First-principles data

Crystal & Space group & Case & Method & Remark & Bader charge on Pd for defect charge state q = +2 [e] & Bader charge on Pd for defect charge state q = +1 [e] & Bader charge on Pd for defect charge state q = 0 [e] & Bader charge on Pd for defect charge state q = -1 [e] & Bader charge on Pd for defect charge state q = -2 [e] & Bader charge on Pd for defect charge state q = -3 [e] \\
\hline
silicon carbodiimide nitride (Si$_{2}$CN$_{4}$) & Aea2 & substitutional palladium on the carbon site ($\mathrm{Pd_{C}}$) & r2SCAN & this charge state isn't settled & 0.91 & 0.88 & 0.79 & 0.54 & 0.42 & 0.27 \\